Calculated properties

Compound	Symmetry	Functional	Formation energy [eV/atom]
trigonal CdPb2S2Se	P3m1, no. 156	PET-MAD-S 1.6 (machine-learned potential)	-0.69
monoclinic NbTaZrN3	C2/c, no. 15	PBE	-1.23